| compound | method | carbon adsorption energy calculated with the RPBE functional [eV] | adsorption energy of CH₃ calculated with the RPBE functional [eV] | ΔE(*C) − ΔE(*CH₃) (GGA-RPBE) [eV] |
|---|---|---|---|---|
| pyrite-type CoTe₂(100) | RPBE | 4.10 | 1.17 | 2.92 |